| formula | system | functional | remark | molecular adsorption energy (negative if bound) [eV] |
|---|---|---|---|---|
| a-Si₂N₂O with NH₂, OH and NH surface densities of 1.7, 3.4 and 3.4 nm⁻² | bis(ethylcyclopentadienyl)ruthenium adsorbed on a full inhibitor layer of (dimethylamino)trimethylsilane (bound by SiMe3(NMe2) + H* → SiC3H9* + C2H7N; 2.5 per nm²), less one molecule per cell,, 1.18 nm² of surface per supercell | optB88-vdW//r2SCAN+rVV10 | not checked against measurements; one patch of a glass that a learned potential made; the slab has a lower form | -0.98 |